compound; symmetry; method; heat of formation [eV/atom]
Ba20Er9NbO36; P-3; r²SCAN; -3.21
Ca3SnS4; Pmn21; r²SCAN; -1.94
Ru3LaGe2; #191; r²SCAN; -0.46
cesium nickel bromide; #194; GGA-PBE; -0.98